With r2SCAN, we obtain for monoclinic La$_2$Au$_7$Al$_3$ [P2/m, #10] an imaginary part of the dielectric constant due to interband transitions at 3 eV of 9.0 and an imaginary part of the dielectric constant due to interband transitions at 5 eV of 7.2.
With r2SCAN, we obtain for CaPt2Au4 [I4/mmm] an imaginary part of the dielectric constant due to interband transitions at 0.5 eV of 42, an imaginary part of the dielectric constant due to interband transitions at 0.75 eV of 53, an imaginary part of the dielectric constant due to interband transitions at 1 eV of 41, an imaginary part of the dielectric constant due to interband transitions at 1.25 eV of 30, an imaginary part of the dielectric constant due to interband transitions at 1.5 eV of 22 and an imaginary part of the dielectric constant due to interband transitions at 2 eV of 15.
With r2SCAN+rVV10, we obtain for monoclinic CuNi$_2$Te$_3$ [P2$_1$/m, #11] an imaginary part of the dielectric constant due to interband transitions at 0.5 eV of 67, an imaginary part of the dielectric constant due to interband transitions at 0.75 eV of 40, an imaginary part of the dielectric constant due to interband transitions at 1 eV of 34, an imaginary part of the dielectric constant due to interband transitions at 1.25 eV of 25, an imaginary part of the dielectric constant due to interband transitions at 1.5 eV of 19 and an imaginary part of the dielectric constant due to interband transitions at 2 eV of 9.7.
Calculations on cubic Ca$_6$Sn$_2$ON [Fm-3m, #225] with r2SCAN yield an imaginary part of the dielectric constant due to interband transitions at 0.5 eV of 4.5, an imaginary part of the dielectric constant due to interband transitions at 0.75 eV of 2.6, an imaginary part of the dielectric constant due to interband transitions at 1 eV of 2.2, an imaginary part of the dielectric constant due to interband transitions at 1.25 eV of 1.9, an imaginary part of the dielectric constant due to interband transitions at 1.5 eV of 1.7 and an imaginary part of the dielectric constant due to interband transitions at 2 eV of 2.5.
With r2SCAN, we obtain for orthorhombic Y$_4$Rh$_3$Si [Pmm2, #25] an imaginary part of the dielectric constant due to interband transitions at 3 eV of 12 and an imaginary part of the dielectric constant due to interband transitions at 5 eV of 6.0.
Calculations on tetragonal Sc$_5$RhPt$_4$ [P4/mmm, #123] with r2SCAN yield an imaginary part of the dielectric constant due to interband transitions at 0.5 eV of 61, an imaginary part of the dielectric constant due to interband transitions at 0.75 eV of 18, an imaginary part of the dielectric constant due to interband transitions at 1 eV of 15, an imaginary part of the dielectric constant due to interband transitions at 1.25 eV of 9.6, an imaginary part of the dielectric constant due to interband transitions at 1.5 eV of 7.9 and an imaginary part of the dielectric constant due to interband transitions at 2 eV of 6.7.
Calculations on rhombohedral Sc$_4$Pd$_2$AgAu [R-3m, #166] with r2SCAN yield an imaginary part of the dielectric constant due to interband transitions at 3 eV of 7.4 and an imaginary part of the dielectric constant due to interband transitions at 5 eV of 10.
Calculations on orthorhombic Ta$_3$V$_3$Ir$_2$ [Pmm2, #25] with r2SCAN yield an imaginary part of the dielectric constant due to interband transitions at 3 eV of 17 and an imaginary part of the dielectric constant due to interband transitions at 5 eV of 12.
With r2SCAN, we obtain for tetragonal LaRh$_4$B$_4$ [P4$_2$/n, #86] an imaginary part of the dielectric constant due to interband transitions at 3 eV of 15 and an imaginary part of the dielectric constant due to interband transitions at 5 eV of 8.5.
With r2SCAN, we obtain for tetragonal Mg$_4$PtAu [P4/mmm, #123] an imaginary part of the dielectric constant due to interband transitions at 3 eV of 4.0 and an imaginary part of the dielectric constant due to interband transitions at 5 eV of 2.7.
Calculations on hexagonal Zr$_3$Ir$_2$PdAl$_3$ [P-62m, #189] with r2SCAN yield an imaginary part of the dielectric constant due to interband transitions at 3 eV of 14 and an imaginary part of the dielectric constant due to interband transitions at 5 eV of 11.
With r2SCAN, we obtain for BaAg2Sn2 [P4/nmm] an imaginary part of the dielectric constant due to interband transitions at 3 eV of 10 and an imaginary part of the dielectric constant due to interband transitions at 5 eV of 6.0.
Calculations on YRu2BC [Cmcm] with r2SCAN yield an imaginary part of the dielectric constant due to interband transitions at 3 eV of 16 and an imaginary part of the dielectric constant due to interband transitions at 5 eV of 8.1.
With r2SCAN, we obtain for orthorhombic NiZr$_6$N$_4$ [Cmcm, #63] an imaginary part of the dielectric constant due to interband transitions at 3 eV of 8.4 and an imaginary part of the dielectric constant due to interband transitions at 5 eV of 7.2.
With r2SCAN, we obtain for La4AgGa12 [Im-3m] an imaginary part of the dielectric constant due to interband transitions at 0.5 eV of 103, an imaginary part of the dielectric constant due to interband transitions at 0.75 eV of 73, an imaginary part of the dielectric constant due to interband transitions at 1 eV of 51, an imaginary part of the dielectric constant due to interband transitions at 1.25 eV of 40, an imaginary part of the dielectric constant due to interband transitions at 1.5 eV of 37 and an imaginary part of the dielectric constant due to interband transitions at 2 eV of 30.
With r2SCAN, we obtain for V5C2 [C2/c] an imaginary part of the dielectric constant due to interband transitions at 0.5 eV of 84, an imaginary part of the dielectric constant due to interband transitions at 0.75 eV of 63, an imaginary part of the dielectric constant due to interband transitions at 1 eV of 53, an imaginary part of the dielectric constant due to interband transitions at 1.25 eV of 43, an imaginary part of the dielectric constant due to interband transitions at 1.5 eV of 34 and an imaginary part of the dielectric constant due to interband transitions at 2 eV of 27.
Calculations on monoclinic Hf$_2$TiN$_2$ [C2/m, #12] with r2SCAN yield an imaginary part of the dielectric constant due to interband transitions at 3 eV of 11 and an imaginary part of the dielectric constant due to interband transitions at 5 eV of 6.3.
Calculations on orthorhombic Sr$_2$Pt$_5$Ge$_4$ [Fmmm, #69] with r2SCAN yield an imaginary part of the dielectric constant due to interband transitions at 3 eV of 8.2 and an imaginary part of the dielectric constant due to interband transitions at 5 eV of 6.5.
Calculations on rhombohedral La$_8$Ge$_3$Te$_4$S [R-3m, #166] with r2SCAN+rVV10 yield an imaginary part of the dielectric constant due to interband transitions at 3 eV of 7.9 and an imaginary part of the dielectric constant due to interband transitions at 5 eV of 8.7.
With r2SCAN, we obtain for orthorhombic ScRhPdPt [Pmmm, #47] an imaginary part of the dielectric constant due to interband transitions at 0.5 eV of 39, an imaginary part of the dielectric constant due to interband transitions at 0.75 eV of 43, an imaginary part of the dielectric constant due to interband transitions at 1 eV of 38, an imaginary part of the dielectric constant due to interband transitions at 1.25 eV of 33, an imaginary part of the dielectric constant due to interband transitions at 1.5 eV of 24 and an imaginary part of the dielectric constant due to interband transitions at 2 eV of 17.
With r2SCAN, we obtain for LaNbRu [P4/nmm] an imaginary part of the dielectric constant due to interband transitions at 3 eV of 23 and an imaginary part of the dielectric constant due to interband transitions at 5 eV of 10.
Calculations on ThPtAl [P-62m] with r2SCAN yield an imaginary part of the dielectric constant due to interband transitions at 3 eV of 13 and an imaginary part of the dielectric constant due to interband transitions at 5 eV of 11.
With r2SCAN, we obtain for tetragonal ScRu$_4$Sn$_3$ [I4/mmm, #139] an imaginary part of the dielectric constant due to interband transitions at 3 eV of 13 and an imaginary part of the dielectric constant due to interband transitions at 5 eV of 11.
With r2SCAN, we obtain for tetragonal Y$_2$Rh$_5$ZnGe$_2$ [P4/mbm, #127] an imaginary part of the dielectric constant due to interband transitions at 3 eV of 11 and an imaginary part of the dielectric constant due to interband transitions at 5 eV of 8.8.
With r2SCAN, we obtain for hexagonal Sc$_6$CuSn$_2$ [P-62m, #189] an imaginary part of the dielectric constant due to interband transitions at 0.5 eV of 32, an imaginary part of the dielectric constant due to interband transitions at 0.75 eV of 21, an imaginary part of the dielectric constant due to interband transitions at 1 eV of 25, an imaginary part of the dielectric constant due to interband transitions at 1.25 eV of 24, an imaginary part of the dielectric constant due to interband transitions at 1.5 eV of 20 and an imaginary part of the dielectric constant due to interband transitions at 2 eV of 11.
With r2SCAN, we obtain for orthorhombic Ag$_3$SiS$_4$ [Pmn2$_1$, #31] an imaginary part of the dielectric constant due to interband transitions at 3 eV of 0.72 and an imaginary part of the dielectric constant due to interband transitions at 5 eV of 6.3.
With r2SCAN, we obtain for tetragonal Ca$_2$LaIn$_9$ [P4/mmm, #123] an imaginary part of the dielectric constant due to interband transitions at 3 eV of 5.6 and an imaginary part of the dielectric constant due to interband transitions at 5 eV of 5.4.
Calculations on ScTiIrZn [F-43m] with r2SCAN yield an imaginary part of the dielectric constant due to interband transitions at 0.5 eV of 61, an imaginary part of the dielectric constant due to interband transitions at 0.75 eV of 53, an imaginary part of the dielectric constant due to interband transitions at 1 eV of 44, an imaginary part of the dielectric constant due to interband transitions at 1.25 eV of 35, an imaginary part of the dielectric constant due to interband transitions at 1.5 eV of 27 and an imaginary part of the dielectric constant due to interband transitions at 2 eV of 14.
With r2SCAN+rVV10, we obtain for BaPt4Bi12 [Im-3] an imaginary part of the dielectric constant due to interband transitions at 3 eV of 12 and an imaginary part of the dielectric constant due to interband transitions at 5 eV of 6.2.
Calculations on tetragonal Zr$_2$InGa$_2$ [P4/mbm, #127] with r2SCAN yield an imaginary part of the dielectric constant due to interband transitions at 3 eV of 19 and an imaginary part of the dielectric constant due to interband transitions at 5 eV of 11.
With r2SCAN, we obtain for hexagonal Co$_3$GeSi$_2$ [P6/mmm, #191] an imaginary part of the dielectric constant due to interband transitions at 0.5 eV of 12, an imaginary part of the dielectric constant due to interband transitions at 0.75 eV of 12, an imaginary part of the dielectric constant due to interband transitions at 1 eV of 15, an imaginary part of the dielectric constant due to interband transitions at 1.25 eV of 13, an imaginary part of the dielectric constant due to interband transitions at 1.5 eV of 28 and an imaginary part of the dielectric constant due to interband transitions at 2 eV of 19.
Calculations on orthorhombic Ca$_3$Al$_2$Sn$_2$ [Immm, #71] with r2SCAN yield an imaginary part of the dielectric constant due to interband transitions at 0.5 eV of 4.8, an imaginary part of the dielectric constant due to interband transitions at 0.75 eV of 7.4, an imaginary part of the dielectric constant due to interband transitions at 1 eV of 10, an imaginary part of the dielectric constant due to interband transitions at 1.25 eV of 11, an imaginary part of the dielectric constant due to interband transitions at 1.5 eV of 9.5 and an imaginary part of the dielectric constant due to interband transitions at 2 eV of 19.